{"compound": "Ga2PAs", "space_group": "Cmm2", "system": "-3% uniaxial strain along [100]", "method": "DFT-LDA", "remark": "doubtful", "mean electron effective mass [electron masses]": 0.16}
{"compound": "Y4N3F3", "space_group": "C2", "method": "r²SCAN", "mean electron effective mass [electron masses]": 0.60}
{"compound": "Zn3CdS4", "space_group": "#156", "system": "+1.2% uniaxial strain along [1-100]", "method": "GGA-PBE", "mean electron effective mass [electron masses]": 0.16}
{"compound": "CrO3", "space_group": "#40", "system": "-1.2% biaxial strain in the (001) plane", "method": "PBE+D3(BJ)", "remark": "doubtful: the k-points may have missed a band edge, or a crossing of bands", "mean electron effective mass [electron masses]": 6.79}
{"compound": "Zn2MgO3", "space_group": "#36", "system": "+3% biaxial strain in the (001) plane, other dimensions held", "method": "GGA-PBEsol", "remark": "doubtful: the differences between the cells may be largely numerical noise or rounding", "mean electron effective mass [electron masses]": 0.22}
{"compound": "BiMnNa", "space_group": "#129", "system": "+1.5% biaxial strain in the (110) plane, other dimensions held", "method": "DFT-LDA", "remark": "doubtful: the result may have an error that comes from the set-up or the analysis", "mean electron effective mass [electron masses]": 1.22}
{"compound": "W3MoSe8", "space_group": "Imm2", "system": "+3% uniaxial strain along [001]", "method": "r²SCAN", "mean electron effective mass [electron masses]": 0.66}
{"compound": "BaTeF6", "space_group": "Fdd2", "system": "+1% uniaxial strain along [010]", "method": "optB88-vdW", "mean electron effective mass [electron masses]": 3.83}
{"compound": "LuLaMgO4", "space_group": "#107", "system": "at 12 GPa", "method": "r²SCAN", "mean electron effective mass [electron masses]": 0.53}
{"compound": "Sc2YN3", "space_group": "#139", "method": "r²SCAN", "remark": "doubtful", "mean electron effective mass [electron masses]": 0.23}
{"compound": "GeSi5C6", "space_group": "#156", "system": "on the lattice of SnSi5C6", "method": "GLLB-SC", "mean electron effective mass [electron masses]": 0.50}
{"compound": "InScAl2N4", "space_group": "#160", "method": "r²SCAN", "mean electron effective mass [electron masses]": 0.62}
{"compound": "MoWO6", "space_group": "#129", "system": "at 5 GPa", "method": "GGA-PBE", "remark": "doubtful: the gap is so narrow that the bands may be inverted", "mean electron effective mass [electron masses]": 0.23}
{"compound": "6H-SiC", "system": "+1.5% biaxial strain in the (0001) plane", "method": "WC", "mean electron effective mass [electron masses]": 0.45, "measured": "unstrained SiC (6H, P63mc): electron mass 0.69 m_e"}
{"compound": "MoTe2", "system": "sheet, +0.5% biaxial strain in its plane", "method": "MS2", "mean electron effective mass [electron masses]": 0.54}
{"compound": "Al6P2As3Sb", "space_group": "#8", "system": "+1.6% uniaxial strain along [001], other dimensions held", "method": "PBE+D3(BJ)", "mean electron effective mass [electron masses]": 0.16}